Computed values

[PBEsol+D3(BJ)] AgCu2GaSe4 (I-42m) (remark: doubtful: it includes the strain energy of another functional's geometry): ΔH_f = -0.2 eV/atom